First-principles data

Ba3Al5 [P63/mmc], Ge substituting for Al (3-fold site), 1 in 20 by MS-B86bl (remark: doubtful: it includes the strain energy of another functional's geometry) → substitution energy -0.79 eV
FeLa$_2$LiO$_6$ [R$\bar{3}$, #148], Br$_{Fe}$, 1 in 4 by r2SCAN meta-GGA (remark: not the ground state; doubtful) → substitution energy 7.09 eV
AsIn$_7$P$_6$ [R3m, #160], Pb$_{In}$ (site 2 of 7), 1 in 21 by PET-OMat-S (machine-learned potential) → substitution energy 1.21 eV
CoGe$_2$IrV$_2$ [Pm, #6], W$_{V}$ (site 2 of 8), 1 in 16 by optB88-vdW (remark: doubtful: it includes the strain energy of another functional's geometry) → substitution energy 1.22 eV
B$_6$Co$_{21}$Mn$_2$ [Fm$\bar{3}$m, #225], Cu$_{Co}$ (3-fold site), 1 in 21 by DFT (PBEsol) → substitution energy 0.54 eV
MnTiW$_2$ [F$\bar{4}$3m, #216], Mo$_{Mn}$, 1 in 8 by BEEF-vdW (remark: doubtful: it includes the strain energy of another functional's geometry) → substitution energy 0.06 eV
Bi$_3$La$_7$N$_2$ [I4/mmm, #139], P$_{Bi}$ (9-fold site), 1 in 6 by r2SCAN meta-GGA → substitution energy 0.01 eV
Mo$_3$Se$_5$Te$_3$W [Pm, #6], I$_{Te}$ (site 2 of 3), 1 in 6 by vdW-DF2 → substitution energy 0.79 eV
AsGa$_2$Sb [P1, #1], Te$_{As}$ (site 2 of 2), 1 in 8 by MACE-MPA-0 (machine-learned potential) → substitution energy 0.12 eV
indium disilicate (In$_2$Si$_2$O$_7$) [C2/m, #12], B$_{Si}$, 1 in 8 by DFT (PBEsol) → substitution energy 3.99 eV
Al2SSe2 [I41md], As substituting for S, 1 in 6 by r2SCAN+rVV10 → substitution energy 2.47 eV
HfMoO$_{10}$V$_2$ [Pmn2$_1$, #31], Ti$_{V}$ (site 2 of 2), 1 in 4 by r2SCAN meta-GGA → substitution energy 1.03 eV
Pd5Se2 [P-1], S substituting for Se, 1 in 8 by DFT (PBEsol) → substitution energy -0.13 eV
Mo$_2$NaO$_8$Rb$_3$ [P$\bar{3}$m1, #164], Ta$_{Mo}$, 1 in 6 by r2SCAN meta-GGA → substitution energy 0.82 eV
orthorhombic perovskite calcium titanate, Sc$_{Ca}$, 1 in 8 by PET-OMat-S (machine-learned potential) → substitution energy -0.41 eV
Si$_3$Ti$_2$ [P6$_3$/mmc, #194], W$_{Ti}$, 1 in 16 by PET-OMat-S (machine-learned potential) → substitution energy 1.06 eV
In5AlP2As4 [P3m1], Sb substituting for P (next to 3 Al and 1 In), 1 in 8 by r2SCAN meta-GGA → substitution energy 0.35 eV
Mg$_2$PtSr [R3m, #160], Au$_{Pt}$, 1 in 8 by r2SCAN meta-GGA → substitution energy 0.58 eV
Ni3Sn-type InTi$_3$, Na$_{Ti}$, 1 in 18 by PET-OMAD-S (machine-learned potential) → substitution energy 1.87 eV
tetragonal silver indium sulfide, Ga$_{In}$, 1 in 10 by HSE06 hybrid DFT (remark: doubtful: it includes the strain energy of another functional's geometry) → substitution energy -0.27 eV
Hf$_5$Te$_4$ [I4/m, #87], Ba$_{Hf}$ (12-fold site), 1 in 15 by HSE06 hybrid DFT → substitution energy 3.27 eV
AsMg$_2$Ni$_3$ [R$\bar{3}$m, #166], Cu$_{Ni}$, 1 in 12 by DFT-LDA (remark: doubtful: it includes the strain energy of another functional's geometry) → substitution energy 0.50 eV
L12 titanium trialuminide, Ge$_{Al}$, 1 in 24 by DFT (PBEsol) (remark: doubtful) → substitution energy 0.39 eV
La$_6$RhSb$_2$ [P31m, #157], Sn$_{Sb}$, 1 in 6 by PET-OMAD-S (machine-learned potential) → substitution energy 0.81 eV
MgNb4O10 [P1], Ti substituting for Nb (site 4 of 4), 1 in 8 by WC (remark: doubtful: it includes the strain energy of another functional's geometry) → substitution energy -1.07 eV
AlGeTa$_6$ [Pm$\bar{3}$, #200], In$_{Ge}$, 1 in 4 by r2SCAN meta-GGA → substitution energy 0.99 eV
RuSn$_2$ [I4/mcm, #140], As$_{Sn}$, 1 in 16 by HSE06 hybrid DFT (remark: doubtful: it includes the strain energy of another functional's geometry) → substitution energy 0.01 eV
AgCuCdSiS4 [I-4], Au substituting for Cd, 1 in 4 by r2SCAN+rVV10 → substitution energy 1.97 eV
Ni2GaSi [P4/mmm], Co substituting for Ni, 1 in 16 by MACE-MPA-0 (machine-learned potential) → substitution energy -0.10 eV
W4MoC5 [P-6m2], Ta substituting for W (site 1 of 2), 1 in 16 by BEEF-vdW (remark: doubtful: it includes the strain energy of another functional's geometry) → substitution energy -0.15 eV
Rh$_2$ScSi$_2$ [I4/mmm, #139], Ni$_{Rh}$, 1 in 10 by r2SCAN meta-GGA → substitution energy 0.92 eV
Ca$_6$GaZn$_5$ [C2/m, #12], Cd$_{Zn}$ (site 2 of 3), 1 in 15 by TM (remark: doubtful: it includes the strain energy of another functional's geometry) → substitution energy -0.25 eV